Fe on Al's site in Bi2Al4O9 (Pbam) (site 4e at 0 0 0.26, in the growth that favours it most) was studied in r²SCAN with HSE06 band edges, where its ΔE_f(q = +2) with the Fermi energy at the VBM equals -1.77 eV, its ΔE_f(q = +1) with the Fermi energy at the VBM equals -1.03 eV and its ΔE_f(q = 0) with the Fermi energy at the VBM equals 0.35 eV. Within r²SCAN with HSE06 band edges, O substituting for F in Na5Hf2F13 (C2/m) (site 2d at 0 0.5 0.5, in the growth that favours it most) is found to have a ΔE_f(q = 0) with the Fermi energy at the VBM of 1.82 eV.